Task: estimate the SG4 result for Tl substituting for In (2-fold site) in IrIn3 in P42/mnm (1 in 24).
Answer: D(E) averaged from about 0.4 eV below to about 0.4 eV above E$_F$ 0.316 states/eV per atom

Q: What does optB88-vdW give for a 2D form of CaSn$_2$S$_5$ in Pmmn, #59 (3 layers)?
A: The conduction band minimum below the vacuum level is 5.3 eV.

Q: What does WC give for $\mathrm{Bi_{Ti}}$ in K$_2$TiS$_3$ in C2/c, #15 (1 in 4) (remark: doubtful)?
A: The total magnetic moment per cell is 0.333 μB and the highest spin moment of any atom is 0.033 μB.

Q: What does HLE16 give for the (11$\bar{2}$0) facet of CoSb$_2$O$_6$ (cobalt antimonate) in P$\bar{3}$1m, #162 (10.4 Å film) (remark: not the ground state)?
A: The net magnetic moment μ is 0.3 Bohr magnetons per atom.

Q: What does HSE06 give for the (100) facet of LaCoO$_3$ (lanthanum cobaltite) in Pnma, #62 (8.0 Å film) (remark: doubtful)?
A: The conduction band minimum below the vacuum level is 5.4 eV.

Task: estimate the r2SCAN result for $\mathrm{Hf_{Y}}$ in tetragonal barium yttrium tantalate (1 in 4) (remark: doubtful).
Answer: ΔE$_{sub}$ 1.2 eV

Q: What does PBEsol give for neutral $\mathrm{Va_{Si}}$ in HfNi$_9$Si$_2$ in P4/mmm, #123 (48-atom cell)?
A: The D(E) averaged from about 0.4 eV below to about 0.4 eV above E$_F$ is 0.768 states/eV per atom.

Q: What does PBEsol give for $\mathrm{Co_{Ge}}$ in A15 Mo$_3$Ge in Pm$\bar{3}$n, #223 (25% Co)?
A: The D(E) averaged from about 0.4 eV below to about 0.4 eV above E$_F$ is 0.684 states/eV per atom, the near-E$_F$ spin polarization is -13.63 %, the total magnetic moment per cell is 0.979 μB and the highest spin moment of any atom is 0.881 μB.

Task: estimate the HSE06 result for a LaTl$_5$S$_4$(100) slab in C2/m, #12 (16.6 Å film).
Answer: surface energy per unit area 0.0 J/m²

Task: estimate the HSE06 result for La$_2$YSbP in Pmc2$_1$, #26 (remark: doubtful: it includes the strain energy of another functional's geometry).
Answer: formation energy from the elements -1.3 eV per atom

Task: estimate the r2SCAN result for neutral $\mathrm{La_{Cu}}$ in La$_5$PdCu$_2$ in Fmmm, #69 (32-atom cell, from the pure elements).
Answer: defect formation enthalpy ΔH$_f$ 0.6 eV

Task: estimate the revTPSS result for Ta2PtAl3 in P63/mmc.
Answer: cell volume per atom 15 Å³ per atom

Task: estimate the HSE12s result for neutral $\mathrm{Va_{S}}$ (next to 2 Al and 1 Ga) in a sheet of GaAlS$_3$ (20-atom cell) (remark: doubtful).
Answer: ionization potential (IP) 6.4 eV

Q: What does r2SCAN give for neutral $\mathrm{Va_{Ti}}$ in TiNi$_2$Ga in P4/mmm, #123 (32-atom cell, from the pure elements)?
A: The defect formation enthalpy ΔH$_f$ is 2.5 eV.

Task: estimate the r2SCAN result for Ag$_5$Sn in C2/m, #12.
Answer: D(E) averaged from about 0.4 eV below to about 0.4 eV above E$_F$ 0.254 states/eV per atom

Q: What does BEEF-vdW give for a neutral Pt vacancy in RhPtCu2 in P4/mmm (32-atom cell, from the pure elements) (remark: doubtful: it includes the strain energy of another functional's geometry)?
A: The defect formation enthalpy ΔH$_f$ is 1.1 eV.

Q: What does HSE06 give for MgScGaS$_4$ in Imma, #74?
A: The calculated largest energy gap near the Fermi level is 1.387 eV and the calculated HOMO-LUMO gap is 1.387 eV.

Q: What does r2SCAN give for $\mathrm{Ag_{Pd}}$ (next to 2 Co and 10 Pd) in CoPd$_7$ in Fm$\bar{3}$m, #225 (1 in 28)?
A: The lattice constant a is 7.779 Å, the mean dopant-site bond length (CN = 12) is 2.768 Å and the volumetric strain based on volume per atom is 0.446 %.

Task: estimate the r2SCAN result for Pb substituting for In (site 2 of 2) in In3GaAs4 in Pmm2 (1 in 12).
Answer: ΔE$_{sub}$ 1.4 eV

Q: What does r2SCAN give for a neutral Sr-on-Bi antisite in Sr2Sc2Bi2S in I4/mmm (35-atom cell, from the pure elements)?
A: The defect formation enthalpy ΔH$_f$ is 4.8 eV.

Q: What does PBEsol give for Cs$_2$TeI$_4$ in I4/mmm, #139?
A: The calculated direct band gap is 1.554 eV.

Task: estimate the M08-SO result for neutral $\mathrm{Li_{i}}$ in Cu$_2$Ti$_3$O$_8$ in C2/m, #12 (26-atom cell) (remark: not the ground state).
Answer: total magnetic moment per cell 3 μB and highest spin moment of any atom 0.844 μB

Task: estimate the PET-OMat-S (machine-learned potential) result for MgCu$_3$Zn$_2$ in P6$_3$/mmc, #194.
Answer: second-order elastic constant C$_{44}$ 29.34 GPa, ν (Hill average) 0.322, isotropic aggregate V$_P$ 4.456 km/s, v$_t$ (polycrystal) 2.284 km/s and elastic Debye temperature θ$_D$ 315.6 K

Task: estimate the PET-OMat-S (machine-learned potential) result for I substituting for S (site 2 of 3) in Sr2SiS4 in P21/m (1 in 16).
Answer: ΔE$_{sub}$ 1.3 eV